Simulation summary

| formula | space group | case | functional | remark | result |
|---|---|---|---|---|---|
| 2H-MoTe2 (P63/mmc) with P on 1% of the Te sites (2.6×10²⁰ cm⁻³) | - | bulk layered crystal, periodic array of neutral dopants, at the undoped r2SCAN+rVV10 lattice, no spin-orbit coupling | r2SCAN on r2SCAN+rVV10 geometries | not checked against measurements; one dopant per cell can't show mixed charge states | host-band free-carrier count per dopant 0.00 |
| monoclinic HfO2 | P21/c | F-Nb pair (F_{O}–Nb_{Hf}), charge 0, spin 1, on the O site with 3 Hf at a mean 2.08 Å, about C1 symmetry, nucleus: F with 2 Hf at 2.12 to 2.23 Å and 1 Nb at 2.22 Å, part of the defect, 2.22 Å from the atom with the most spin | DFT-HSE06 | - | spin density integrated over the atom's Voronoi cell 0.059 electrons; PAW-sphere p spin population of the atom 0.008 electrons |
| Ti5Si3 | P63/mcm | Cl bound to the Ti vacancy, energetically most favorable Ti site, Cl adjacent to 5 Ti | DFT-r2SCAN | not checked against measurements; includes the vacancy's move to another kind of site; a site further from the vacancy may bind it more | ZPE-uncorrected E_bind(Cl_i–vacancy) with attraction taken as positive 0.03 eV; interstitial Cl–vacancy binding energy including zero-point energy (positive = attractive) 0.03 eV |
| slab model of the tetragonal Hf0.5Zr0.5O2 (101) surface (P42/nmc, free-standing, 6 cation layers) | - | indexed on a 3.6 × 3.6 × 5.2 Å cell, Hf and Zr in alternate planes, with 2 H2O taken up on each face, doped with 1 Ge for Hf per 45 Å² cell, dopants in the middle layers | LDA on r2SCAN+rVV10 geometries | not checked against measurements | solution energy (rutile GeO2 consumed, monoclinic HfO2 formed) 0.140 eV per Ge |
| interstitial H in amorphous Al-Sn-Zn oxide (Al:Sn:Zn = 1:2:4) | - | mean over sites | HSE06 + transition-state theory with r2SCAN prefactors | a learned potential made the glass; not checked against measurements | log10 of the proton hop rate (s⁻¹) to another O, lowest-barrier hop, charge state +1, 100 °C 5.5; log10 of the proton hop rate (s⁻¹) to another O, lowest-barrier hop, charge state +1, 250 °C 7.6; log10 of the proton hop rate (s⁻¹) to another O, lowest-barrier hop, charge state +1, 400 °C 8.8 |
| In-Ga-Zn oxide (amorphous, 1:3:6 metal atomic ratio) | - | O atom (neighbours Zn at 1.95 Å (which has 4 O), Zn at 1.97 Å (4 O), In at 2.14 Å (5 O), In at 2.28 Å (4 O); 3.15 Å from the defect) at an O vacancy (charge 0; the missing O was bonded to 3 In and 1 Zn; nearest metals In at 2.0 Å, Zn at 2.4 Å, In at 2.5 Å, In at 2.5 Å and In at 3.0 Å), broadened by 1 eV, energy scale aligned to the experimental peak of ZnO | r2SCAN with half a core hole | not checked against measurements; a learned potential made the glass; it may ionize in a larger cell | σ_peak (O K-edge absorption, 1st of 3 peaks) 0.85 Mb; O K-edge absorption cross section at the 2nd of 3 peaks 1.14 Mb; maximum cross-section of the 3rd of 3 peaks in the O K-edge absorption spectrum 0.38 Mb |
| amorphous In-Zn-O with In:Zn = 5:1 | - | Zn atom (bonded to 4 O; 2.74 Å from the defect) at an O vacancy holding two H (charge +2; as one H on metal and a hydroxyl; the missing O was bonded to 2 In and 1 Zn; nearest metals Zn at 1.9 Å, In at 2.3 Å, In at 2.5 Å, Zn at 2.7 Å and In at 3.4 Å) | HSE06 on r2SCAN geometries | such values missed their lab check; a learned potential made the glass | ⁶⁷Zn quadrupolar coupling constant C_Q 17.4 MHz |
| antiparallel bilayer of GaSe-type InS on ZrSe2 midway between AbC AccA and AbC BaaB stacking | - | site order bottom to top, uppercase = anion, coherently strained layers | DFT (LDA) | not checked against measurements | energy relative to AbC AccA stacking 24.64 meV per unit cell; vertical distance between the nearest atomic planes of adjacent layers 2.993 Å; Δφ (electrostatic potential in vacuum, above minus below) -13.1 mV |
| rutile TiO2 | P42/mnm | Hg on Ti's site, net spin 1 μB at charge +1 and 0 μB at charge 0 | DD-r2SCAN | one charge is never the lowest (negative U); depends on the cell's size; such barriers missed their lab check, and real ones can be far lower | classical thermal barrier for electron capture from the 1D configuration-coordinate model, starting charge state +1 0.80 eV; Marcus electron-capture barrier, q = +1 0.79 eV |
| elementary step cyclo[C(CH2O)CHCHCHCH]* + O* -> cyclo[C(CHO)CHCHCHCH]* + OH* on the Ir(100) surface | - | - | RPBE//rev-vdW-DF2 | - | activation energy relative to the separately adsorbed reactants 1.23 eV |
| β-Si3N4(0001) surface terminated with 6.0 NH2 and 6.0 NH per nm² | - | band of the rock of NH2 bonded to two Si (one mode per cell) at the reacting site after the step N-MoF5* + NH3 → N-MoF4(NH2)* + HF (earlier: MoF6 binds at N-H and loses F as HF; one surface proton had also moved), slab model with a cell area of 1.5 nm² | DFT-PBEsol | not checked against measurements; the product may have lower forms; less sure, as it couples to atoms that were held; rough, from few k-points | absolute IR intensity A per cell (E ∥ surface, both directions summed) 55 km/mol |
| a shorted capacitor of wurtzite Al0.67Sc0.33N (0001) between Ti-ended TiN(111) electrodes | - | 8 cation planes thick, ordered alloy with zigzag chains of the rarer cation, rock-salt TiN strained to fit the film, single domain, with Ga in place of all the outermost cations at its top interface, polarized toward the top interface, planes counted from the interface that the polarization points away from | r2SCAN+rVV10 | not checked against measurements; the electrode is strained by up to 5.6%; an interface reacted | electronic density of states D(EF) in cation layer 1 0.063 per eV per cation; electronic density of states D(EF) in cation layer 2 0.0082 per eV per cation; electronic density of states D(EF) in cation layer 3 0.0011 per eV per cation; electronic density of states D(EF) in cation layer 4 0.00021 per eV per cation; electronic density of states D(EF) in cation layer 5 0.00047 per eV per cation; electronic density of states D(EF) in cation layer 6 0.0021 per eV per cation |